Simulation summary

r2SCAN+rVV10 predicts that Ag at the coincidence interface of Cu(111) with two sheets of 2H-MoS2 (1 solute per 1.04 nm², 19:12 surface unit cell match, twist angle 6.6°, MoS2 strain -0.2% and -0.2%) (remark: not checked against measurements; an idealized interface, with no sites tried inside the MoS2; includes a transfer of charge that parted faces wouldn't have) has an E_seg^FS, solute from a bulk substitutional site in Cu to the MoS2 fracture surface (negative = binding) of 1.72 eV. r²SCAN gives antimony segregated at the Cu(111)∥Ru(0001) coincidence interface (0.72 nm² of interface per solute atom, supercell with 13:12 surface cells, rotation angle 16.1°, in-plane strains in Ru of -2.7% and -2.7%) (remark: not checked against measurements; an idealized interface, with no sites tried inside the Ru; the conductor would break within itself first) a free-surface segregation energy in copper, solute on the Cu fracture surface, referenced to a bulk substitutional site (negative if bound) of -1.94 eV.